Calculated properties

vdW-DF3-opt2 run on PdLaP (P6₃/mmc) finished: N(E) within ~0.2 eV of EF = 0.339 states/eV per atom